Simulation summary

Si7C (Amm2) (-1% biaxial strain in the (010) plane) was studied in MACE-MPA-0 (machine-learned potential), where its total energy per atom referenced to zero strain equals 1.682 meV per atom and its ⟨σ∥⟩ (tension positive) equals -1.515 GPa. CrPt4 intermetallic (I4/m) was studied in PBEsol (remark: not the ground state), where its density of states within about 0.2 eV of the Fermi energy equals 1.260 states/eV per atom, its spin polarization near EF equals 10.32 %, its Hill-averaged shear modulus GH equals 115.7 GPa, its Young's modulus (Voigt–Reuss–Hill average) equals 302.2 GPa, its C11 equals 406.6 GPa and its C12 equals 177.9 GPa. Within optB88-vdW, Hf3Zn2In (P4/mmm) is found to have a density of states within about 0.2 eV of the Fermi energy of 0.828 states/eV per atom. PtCu4 intermetallic (I4/m) was studied in SCAN+rVV10, where its calculated VBM–CBM gap equals 0.00 eV. Hg4S3Te (P-4m2) was studied in HSE06, where its calculated VBM–CBM gap equals 0.00 eV. Within PBEsol, CrMoIr8 (P4/m) is found to have a speed of sound (shear waves, polycrystal) of 3.233 km/s and a Debye temperature (elastic) of 444.1 K. the tantalum niobium nitride TaNb2N3 (P4/mmm) was studied in PET-OMAD-S (machine-learned potential), where its largest normal-mode wavenumber at the simulation cell's Brillouin-zone center equals 717.3 cm⁻¹. Within BLYP, the tantalum tungsten titanium carbide TaWTi2C4 (P3m1) (remark: doubtful: it includes the strain energy of another functional's geometry) is found to have a heat of formation of -0.30 eV atom⁻¹. K4Na2PSb (P-6m2) was studied in PET-OMat-S (machine-learned potential), where its lowest optical-branch frequency at the BZ center (negative for an imaginary mode) equals 52.22 cm⁻¹. Nb3In (Cmmm) was studied in PBEsol, where its resistivity ρ at 300 K equals 25.9 uOhm cm. the yttrium aluminum fluoride YAlF6 (Fm-3m) (-1.5% equibiaxial strain in (001)) was studied in revTPSS, where its V/N equals 15.5 A^3/atom. Within rVV10, WOBr3 (C2/m) (+2% uniaxial strain along [100]) (remark: without LO-TO splitting) is found to have a highest phonon wavenumber at q = 0 (without LO–TO splitting) of 542 cm⁻¹.